BaCu2MnO6 [R-3], point defect V_O (q = 0) by r²SCAN+U -> change of the net moment by a vacancy -4 μB
KAcTe2 [R-3m] by HSE -> calculated band gap 2.51 eV
La2Rh2Ga [Cmce] by r²SCAN -> volume 22.1 Å³/atom
SrIr2Al2 [P4/nmm], (101) slab by r²SCAN -> surface energy 1.50 J/m2
CaSnS3 [C2/c] by r²SCAN+rVV10 -> density 3.32 g/cm³, energy above competing phases 85 meV/atom, cohesive energy 4.20 eV/atom
ZnRh2Se4 [Fd-3m] by HSE -> calculated band gap 1.33 eV
LaErAl4 [R-3m] by r²SCAN -> volume 20.9 Å³/atom
Rh3Te4 [C2/m] by r²SCAN -> calculated band gap 0.00 eV [observed: band gap 0 eV (Cr3S4 type, metallic, no gap)]